First-principles data

Compound & Space group & Case & Method & Remark & Result & observed \\
\hline
InTlKF7 & Amm2, #38 & - & DFT-r2SCAN & - & E_form -2.6 eV per atom & - \\
Zn3Fe3Sc6B2C & C2/m, #12 & - & DFT-PBEsol & - & net spin moment 0.0 Bohr magnetons per atom & - \\
Sb4Te3 & R-3m, #166 & Al_Sb defect (6-fold site), 1 of 16 replaced & DFT-HSE06 & doubtful: it includes the strain energy of another functional's geometry & substitutional energy -0.7 eV & - \\
Ni3B & I-4, #82 & - & SevenNet-0 (machine-learned potential) & - & E_form -0.2 eV per atom & Ni3B (orthorhombic, Pnma): formation enthalpy -88.9 kJ/mol (298 K) \\
Ta3Nb4Fe & P4/mmm & - & r2SCAN+rVV10 & - & D(E) averaged from about 0.4 eV below to about 0.4 eV above E_F 1.102 states/eV per atom; spin polarization near the Fermi level 0.27 %; largest single-site spin moment (m_max) 2.093 μB & - \\
GaCr2C MAX phase & - & Co_Cr defect, 1 of 16 replaced & MACE-MPA-0 (machine-learned potential) & - & substitutional energy 0.5 eV & - \\
δ-AuSn & P63/mmc & Fe substituting for Au, 1 in 16 & DFT-PBEsol & - & substitutional energy 0.9 eV & - \\
Al2CuLiSe4 & I-42m, #121 & Ge_Al defect, 1 of 8 replaced & DFT-PBEsol & doubtful & net magnetic moment of the simulation cell (spin only) 0.091 μB; largest single-site spin moment (m_max) 0.014 μB & - \\
Mg3GeSi4N8 & C2, #5 & Mg_Si^× defect (site 2 of 3), 32-site supercell, all Δμ = 0 relative to the elemental phases & MACE-MPA-0 (machine-learned potential) & - & formation energy E_f 0.7 eV & - \\
Ga2PdBa2(0 0 1) surface & C2/m, #12 & d_slab = 10.6 Å & DFT (LDA) & doubtful: it includes the strain energy of another functional's geometry & surface formation energy 0.7 J m-2 & - \\
MgAl2O4 & Cmcm & Co substituting for Al, 1 in 20 & r2SCAN+rVV10 & - & net magnetic moment of the simulation cell (spin only) 4 μB; largest single-site spin moment (m_max) 2.973 μB & - \\
Zr2TiN & P63/mmc & (11-20) surface, 7.9 Å film & DFT (LDA) & doubtful: it includes the strain energy of another functional's geometry & surface formation energy 2.1 J m-2 & - \\